Simulation summary

Nb (#229), C interstitial at the 1/2⟨111⟩ screw dislocation, slip vector 1/2⟨111⟩, line sense along ⟨111⟩, one defect per 8.5 Å of dislocation length; GGA-PBEsol; distance between C and its closest neighboring atom in the bulk: 2.05 Å; Lowdin charge of C, bulk: -0.65 e